a free-standing (001) slab of tetragonal (P42/nmc) HfO$_{2}$ with 6 cation layers (indices for (a, b, c) = (3.6, 3.6, 5.2) Å, 4 H$_{2}$O(ads) per 25 Å² on each side) was studied in r2SCAN+rVV10 (remark: not checked against measurements; the film left that phase as it relaxed, and what it became depends on the search), where its slab energy in excess of the bulk crystal and free H$_{2}$O at 0 K, divided by the total area of both surfaces equals -1.403 J/m^2 and its energy above the monoclinic bulk (space group P21/c), with H$_{2}$O referenced to the free molecule at 0 K equals -243.3 meV per cation. An O atom (bonded to 1 In and 3 Ga at 1.92 to 2.51 Å) in InGaZnO$_{4}$ (amorphous, low density, 4.75 g/cm³) (melt-quench model no. 1, without defects) was studied in r²SCAN (remark: such values missed their lab check; a learned potential made the glass), where its oxygen-17 quadrupolar coupling C_Q equals 3.50 MHz and its quadrupolar asymmetry equals 0.44.